Simulation summary

Calculations on neutral Al–N bond hydrolysis in Al(OH)2(H2O)–NHAl(OH)2(H2O) (AlN cluster model) in water (hydrolysis pathway, in pure water, 3 extra water molecules treated explicitly) with LC-ωPBE-D3(BJ)/SMD//B3LYP-D4 (remark: this method missed its lab check; the change with temperature is unreliable; the metal has fewer neighbors than in many solids, so may react far more easily than its film; the metal may hold too few waters; ωB97M-V's barriers on metals are below measured ones; forms with a further bridge, which can be much lower, were left out) yield a log10 k (Eyring, per bond, k in s⁻¹, 80 °C, pure water) of 3.9 and a log10 k (Eyring, per bond, k in s⁻¹, 160 °C, pure water) of 4.0.
Calculations on aqueous Y-O scission with HF as the etching species (YF2(H2O)-OY(OH)2(H2O) cluster for Y2O3) (1 M etchant, 3 more waters treated explicitly, bond from the metal to the incoming group forms first) with PBE0-D3(BJ)/SMD//B3LYP-D4 (remark: this method missed its lab check; the change with temperature is unreliable; the metal has fewer neighbors than in many solids, so may react far more easily than its film; the metal may hold too few waters; ωB97M-V's barriers on metals are below measured ones; forms with a further bridge, which can be much lower, were left out) yield a common logarithm of the transition-state theory (TST) rate per bond per second in 1 molar etchant at 80 °C of 9.2.
With LC-ωPBE-D3(BJ)/SMD//B3LYP-D4, we obtain for the aqueous AlCl2(H2O)-PH2 + OH⁻ reaction (Al–P cleavage, AlP cluster model) (microsolvated by 3 additional H2O, c(etchant) = 1 mol/L, bond hydrolysis) (remark: this method missed its lab check; the change with temperature is unreliable; a lower path may exist; the metal has fewer neighbors than in many solids, so may react far more easily than its film; the metal may hold too few waters; ωB97M-V's barriers on metals are below measured ones) a common logarithm of the transition-state theory (TST) rate per bond per second in 1 molar etchant at 80 °C of 4.6.
With LC-ωPBE-D3(BJ)/SMD//B3LYP-D4, we obtain for the aqueous cleavage of the Ga-O bond of Ga(OH)2(H2O)-OIn(OH)2(H2O) (a cluster model of an oxide of In, Ga, Zn or Sn, such as IGZO or ITO) by HF2⁻ (1 M etchant, 3 more waters treated explicitly, bond from the metal to the incoming group forms first) (remark: this method missed its lab check; the change with temperature is unreliable; rough, as its top isn't a saddle; the metal has fewer neighbors than in many solids, so may react far more easily than its film; the metal may hold too few waters; ωB97M-V's barriers on metals are below measured ones; forms with a further bridge, which can be much lower, were left out) a common logarithm of the transition-state theory (TST) rate per bond per second in 1 molar etchant at 80 °C of 8.5.
Calculations on the aqueous cleavage of the Si-Si bond of SiH(SiH3)2-SiH3 (a cluster model of silicon) by OH⁻ (6 further explicit waters, etchant at 1 mol/L, associative path) with ωB97M-V/C-PCM//B3LYP-D4 (remark: this method missed its lab check; the change with temperature is unreliable) yield a common logarithm of the transition-state theory (TST) rate per bond per second in 1 molar etchant at 80 °C of 2.2.
Calculations on the aqueous cleavage of the Si-Si bond of SiF3-SiH2CH3 (a cluster model of carbon-doped silicon) by F⁻ (1 M etchant, 3 more waters treated explicitly, associative channel) with ωB97M-V/C-PCM//B3LYP-D4 (remark: this method missed its lab check; the change with temperature is unreliable) yield a common logarithm of the transition-state theory (TST) rate per bond per second in 1 molar etchant at 80 °C of -1.2.
With LC-ωPBE-D3(BJ)/SMD//B3LYP-D4, we obtain for the aqueous cleavage of the Si-O bond of Si(CH=CH2)(CH3)2-OSiH3 (a cluster model of a silylated oxide or low-k film) by water (helped by H3PO4) (1 M etchant, 3 more waters treated explicitly, associative channel) (remark: this method missed its lab check; the change with temperature is unreliable) a common logarithm of the transition-state theory (TST) rate per bond per second in 1 molar etchant at 80 °C of -3.7 and a common logarithm of the transition-state theory (TST) rate per bond per second in 1 molar etchant at 160 °C of -2.5.
With r2SCAN-D4/SMD//B3LYP-D4, we obtain for neutral Si–O bond hydrolysis in SiF3–OSi(OH)3 (SiO2 cluster model) in water (associative pathway in pure water, 6 extra explicit H2O) (remark: this method missed its lab check; the change with temperature is unreliable) a log10 k (Eyring, per bond, k in s⁻¹, 80 °C, pure water) of 8.3 and a log10 k (Eyring, per bond, k in s⁻¹, 160 °C, pure water) of 8.5.
With PBE0-D3(BJ)/SMD//B3LYP-D4, we obtain for the breaking of the Sn-O bond in a cluster model of SnO2, Sn(OH)3-OSn(OH)3, by aqueous H2O2 along a pathway that preserves the latter's O-O bond (1 M etchant, 3 more waters treated explicitly, bond from the metal to the incoming group forms first) (remark: this method missed its lab check; the change with temperature is unreliable; the metal has fewer neighbors than in many solids, so may react far more easily than its film; the metal may hold too few waters; ωB97M-V's barriers on metals are below measured ones; forms with a further bridge, which can be much lower, were left out) a common logarithm of the transition-state theory (TST) rate per bond per second in 1 molar etchant at 80 °C of 7.4.
With r2SCAN-D4/SMD//B3LYP-D4, we obtain for Ge-N scission by H3PO4 at an oxidized Ge nitride surface (aqueous, cluster model GeF3-NH2) (1 M etchant, 3 more waters treated explicitly, associative channel) (remark: this method missed its lab check; the change with temperature is unreliable) a common logarithm of the transition-state theory (TST) rate per bond per second in 1 molar etchant at 80 °C of -0.5 and a common logarithm of the transition-state theory (TST) rate per bond per second in 1 molar etchant at 160 °C of 2.0.
Calculations on the wet chemical oxidation of the Ga-P bond in GaP (cluster model Ga(OH)2(H2O)-PH2) by aqueous H2O2 (no additional explicit water molecules, 1 M etchant, stepwise oxidation) with PBE0-D3(BJ)/SMD//B3LYP-D4 (remark: this method missed its lab check; the change with temperature is unreliable; B3LYP-D4 and ωB97M-V disagree, so the saddle may be misplaced; the metal has fewer neighbors than in many solids, so may react far more easily than its film; the metal may hold too few waters; ωB97M-V's barriers on metals are below measured ones) yield a common logarithm of the transition-state theory (TST) rate per bond per second in 1 molar etchant at 80 °C of -0.6.
With r2SCAN-D4/SMD//B3LYP-D4, we obtain for the aqueous cleavage of the Sn-O bond of Sn(CH3)2(OH)-OSn(OH)2CH3 (a cluster model of a tin-oxo resist) by H2O2 (keeping its O-O bond) (1 M etchant, 3 more waters treated explicitly, bond from the metal to the incoming group forms first) (remark: this method missed its lab check; the change with temperature is unreliable; rough, as its top isn't a saddle; the metal has fewer neighbors than in many solids, so may react far more easily than its film; the metal may hold too few waters; ωB97M-V's barriers on metals are below measured ones; forms with a further bridge, which can be much lower, were left out) a common logarithm of the transition-state theory (TST) rate per bond per second in 1 molar etchant at 80 °C of 9.5.
Calculations on aqueous cleavage of the Ge-O bond of Ge(OH)F2-OSiH3 (a cluster model of SiGe's oxide) by H2O2 with its O-O bond intact (1 M etchant, 3 more waters treated explicitly, associative channel) with LC-ωPBE-D3(BJ)/SMD//B3LYP-D4 (remark: this method missed its lab check; the change with temperature is unreliable; another of the molecules may react from a side branch more easily) yield a common logarithm of the transition-state theory (TST) rate per bond per second in 1 molar etchant at 80 °C of 5.3.
With r2SCAN-D4/SMD//B3LYP-D4, we obtain for aqueous Y-O scission with HF as the etching species (Y(OH)F(H2O)-OY(OH)2(H2O) cluster for Y2O3) (1 M etchant, 3 more waters treated explicitly, bond from the metal to the incoming group forms first) (remark: this method missed its lab check; the change with temperature is unreliable; the metal has fewer neighbors than in many solids, so may react far more easily than its film; the metal may hold too few waters; ωB97M-V's barriers on metals are below measured ones; forms with a further bridge, which can be much lower, were left out) a common logarithm of the transition-state theory (TST) rate per bond per second in 1 molar etchant at 80 °C of 8.5.
With ωB97M-V/C-PCM//B3LYP-D4, we obtain for Si–C bond cleavage in the SiC or SiCO cluster model SiF3-CH2SiH3 by H3PO4 in aqueous solution (1 M etchant, 3 more waters treated explicitly, associative channel) (remark: this method missed its lab check; the change with temperature is unreliable) a common logarithm of the transition-state theory (TST) rate per bond per second in 1 molar etchant at 80 °C of -11.2 and a common logarithm of the transition-state theory (TST) rate per bond per second in 1 molar etchant at 160 °C of -8.8.
With PBE0-D3(BJ)/SMD//B3LYP-D4, we obtain for the aqueous cleavage of the Si-O bond of SiF3-OZr(OH)3 (a cluster model of a silicate of Zr) by acid hydrolysis with H3O⁺ (3 further explicit waters, etchant at 1 mol/L, associative path) (remark: this method missed its lab check; the change with temperature is unreliable; the metal has fewer neighbors than in many solids, so may react far more easily than its film; the metal may hold too few waters; forms with a further bridge, which can be much lower, were left out) a common logarithm of the transition-state theory (TST) rate per bond per second in 1 molar etchant at 80 °C of 4.0 and a common logarithm of the transition-state theory (TST) rate per bond per second in 1 molar etchant at 160 °C of 5.1.